Calculated properties

When Mn on Ge's site in diamond-cubic Ge (Fd-3m) (net spin 3 μB at charge 0 and 4 μB at charge -1) is calculated with r2SCAN (remark: may be a broken-symmetry spin state; depends on the cell's size; this method missed its lab check), the transition level above valence band (0/-1) is 0.18 eV and the transition level below conduction band (0/-1) is 0.27 eV. In experiments on Ge (Fd-3m), the defect level above the valence band is 0.16 eV (for Mn, 300 K, acceptor) and the defect level below the conduction band is 390 meV, or 0.39 eV (single crystal, for Mn, acceptor, n-type, approximate, temperature-dependent resistivity).
We ran HISS on the point defect Re$_{Hf}$ in monoclinic hafnium oxide (spin magnetic moments of 1 and 0 μB in charge states -2 and -3, respectively, metastable in charge state -2) (remark: one charge is never the lowest (negative U); this method missed its lab check) and found that its transition level above valence band (-2/-3) is 5.67 eV and its transition level below conduction band (-2/-3) is 0.91 eV.
We ran r²SCAN+rVV10 + spin-orbit coupling on 1T-ZrS$_{2}$ (monolayer, free-standing), defect: K adatom (remark: a shallow level, mostly set by the cell's size; depends on the cell's size; such values missed their lab check) and found that its transition level above valence band (+1/0) is 1.30 eV, its transition level below conduction band (+1/0) is 0.20 eV and its transition level relative to the vacuum level (+1/0) is -5.46 eV.
We ran DD-r²SCAN on a nearest-neighbor O$_{i}$–F$_{C}$ pair in 4H-silicon carbide (lowest formation energy configuration for each q) (remark: not checked against measurements) and found that its transition level above valence band (+1/0) is 2.95 eV, its pressure coefficient of the transition level's height above the valence band (+1/0) is 8 meV/GPa and its pressure coefficient of the transition level's depth below the conduction band (+1/0) is -5 meV/GPa.
We ran HSE06 on the point defect H$_{i}$ in cubic In$_{4}$AsP$_{3}$ (No. 215) (atomically ordered alloy) (remark: a charge may not be stable; a lower state may be missing) and found that its transition level above valence band (+1/-1) is 1.12 eV and its transition level below conduction band (+1/-1) is 0.03 eV.
We ran DD-r²SCAN on the point defect Sb$_{Ga}$ in monoclinic IGZO (InGaZnO$_{4}$) (No. 10) (cation-ordered cell, M = 0 μB at charge +2, M = 1 μB at charge +1) (remark: one charge is never the lowest (negative U)) and found that its transition level above valence band (+2/+1) is 3.33 eV and its transition level below conduction band (+2/+1) is 0.75 eV.
When Be on Zr's site in ZrO2 (Pca21) is calculated with DD-RSH-CAM, the transition level above valence band (0/-2) is 2.21 eV and the transition level below conduction band (0/-2) is 4.26 eV.
When Au on Pt's site in free-standing monolayer 1T-PtSe2 is calculated with r²SCAN+rVV10 (remark: such values missed their lab check), the transition level above valence band (+1/0) is 0.38 eV, the transition level below conduction band (+1/0) is 1.19 eV, the transition level relative to the vacuum level (+1/0) is -5.57 eV, the transition level above valence band (0/-1) is 1.26 eV, the transition level below conduction band (0/-1) is 0.31 eV and the transition level relative to the vacuum level (0/-1) is -4.69 eV.
When the point defect W$_{Al}$ in monoclinic Al$_{3}$YN$_{4}$ (No. 8) (ordered compound, not a random alloy, Wyckoff site 2a, 4 × N at d$_{avg}$ = 1.96 Å) is calculated with DD-RSH-CAM (remark: not converged with the cell's size; spin-orbit coupling matters here, and is left out; less sure for a partly filled d or f shell), the transition level above valence band (0/-1) is 3.70 eV and the transition level below conduction band (0/-1) is 0.57 eV.
When substitutional Ti on the W site in freestanding 2H-WSe$_{2}$ monolayer is calculated with HSE06 (remark: such values missed their lab check), the transition level above valence band (+1/0) is -0.08 eV, the transition level below conduction band (+1/0) is 2.16 eV, the transition level relative to the vacuum level (+1/0) is -5.56 eV, the transition level above valence band (0/-1) is 0.76 eV, the transition level below conduction band (0/-1) is 1.32 eV and the transition level relative to the vacuum level (0/-1) is -4.72 eV.
When the point defect P$_{Mg}$ in rutile magnesium fluoride is calculated with G0W0 from r²SCAN + r²SCAN relaxation energies (remark: a charge may not be stable; the host's gap may be too narrow; not converged with the cell's size; not checked against measurements), the transition level above valence band (0/-1) is 9.23 eV and the transition level above valence band (-1/-2) is 9.82 eV.
We ran r²SCAN+rVV10 on Cs adatom on free-standing monolayer 2H-WS$_{2}$ (remark: a shallow level, mostly set by the cell's size; depends on the cell's size; such values missed their lab check) and found that its transition level above valence band (+1/0) is 1.60 eV, its transition level below conduction band (+1/0) is 0.37 eV and its transition level relative to the vacuum level (+1/0) is -4.35 eV.
We ran r²SCAN with HSE06 band edges on the point defect C$_{Y}$ in cubic yttrium oxide (No. 206) (24d site, 6-fold O coordination, mean distance 2.28 Å) (remark: the carriers may be the host's own; a charge may not be stable; the host's gap may be too narrow; this method missed its lab check) and found that its transition level above valence band (-2/-3) is 5.12 eV and its transition level below conduction band (-2/-3) is 0.53 eV.
We ran DD-RSH-CAM on the point defect Ni$_{Ge}$ in zinc blende GeSi (No. 216) (remark: less sure for a partly filled d or f shell; a charge may not be stable; this method missed its lab check) and found that its transition level above valence band (-1/-2) is 0.88 eV and its transition level below conduction band (-1/-2) is 0.13 eV.
When the point defect Cl$_{Se}$ in 2H-molybdenum diselenide (No. 194) is calculated with HSE06 (remark: not converged with the cell's size; a charge may not be stable; this method missed its lab check), the transition level above valence band (0/-1) is 1.37 eV and the transition level below conduction band (0/-1) is 0.04 eV.
When the point defect Ti$_{Cu}$ in cuprite cuprous oxide is calculated with HSE06 (remark: spin-orbit coupling matters here, and is left out; less sure for a partly filled d or f shell; this method missed its lab check), the transition level above valence band (+2/+1) is 0.47 eV and the transition level below conduction band (+2/+1) is 1.56 eV.
When the point defect C$_{i}$ in aluminum antimonide (AlSb) is calculated with HSE06 (remark: a lower state may be missing; spin-orbit coupling matters here, and is left out; a charge may not be stable; this method missed its lab check), the transition level above valence band (0/-1) is 1.00 eV, the transition level below conduction band (0/-1) is 0.75 eV, the transition level above valence band (-1/-2) is 1.16 eV and the transition level below conduction band (-1/-2) is 0.59 eV.
When a nearest-neighbor O$_{i}$–Si$_{In}$ pair in cubic indium oxide (lowest formation energy configuration for each q) is calculated with DD-r²SCAN (remark: not checked against measurements), the transition level above valence band (+1/-1) is 2.69 eV, the pressure coefficient of the transition level's height above the valence band (+1/-1) is 30 meV/GPa and the pressure coefficient of the transition level's depth below the conduction band (+1/-1) is 6 meV/GPa.
We ran HISS on the point defect Hg$_{Al}$ in aluminum nitride (AlN) (total magnetization (μB): 2 for q = +1, 1 for q = 0) (remark: this method missed its lab check) and found that its transition level above valence band (+1/0) is 0.94 eV and its transition level below conduction band (+1/0) is 5.68 eV.
We ran rev-vdW-DF2 on the C interstitial embedded within the layer of free-standing monolayer InSe (remark: such values missed their lab check) and found that its transition level above valence band (+2/+1) is -0.56 eV, its transition level below conduction band (+2/+1) is 2.03 eV, its transition level relative to the vacuum level (+2/+1) is -6.72 eV, its transition level above valence band (-1/-2) is 2.04 eV, its transition level below conduction band (-1/-2) is -0.57 eV and its transition level relative to the vacuum level (-1/-2) is -4.12 eV.
When the point defect S$_{O}$ in α-alumina (total magnetization (μB): 1 for q = +5, 0 for q = +4) is calculated with DD-r²SCAN (remark: it has rearranged away from the named sites; an unsure charge correction), the transition level above valence band (+5/+4) is 2.07 eV and the transition level below conduction band (+5/+4) is 8.08 eV.
We ran HSE06 on the point defect Vac$_{O}$ in α-quartz germanium dioxide (No. 152) (lowest formation energy configuration for each q) (remark: not checked against measurements) and found that its transition level above valence band (+2/0) is 2.51 eV, its pressure coefficient of the transition level's height above the valence band (+2/0) is 26 meV/GPa and its pressure coefficient of the transition level's depth below the conduction band (+2/0) is 30 meV/GPa.
When K on Si's site in Si2ON2 (Cmc21) is calculated with DD-RSH-CAM (remark: the host's gap may be too wide), the transition level above valence band (-2/-3) is 4.73 eV and the transition level below conduction band (-2/-3) is 3.38 eV.
We ran HSE06 on the point defect La$_{Hf}$ in hafnon (hafnium silicate) (remark: may be too deep; may be too shallow; less sure for a partly filled d or f shell; the host's gap may be too narrow; not checked against measurements) and found that its transition level above valence band (0/-1) is 0.43 eV and its transition level below conduction band (0/-1) is 6.78 eV.